| compound | symmetry | functional | remark | ΔE_mix vs. Pmmn ScInN2 and Pmmn ScGaN2 [meV per atom] |
|---|---|---|---|---|
| orthorhombic Sc2InGaN4 | Pmm2, orthorhombic | GGA-PBE | doubtful: it includes the strain energy of another functional's geometry | 22.32 |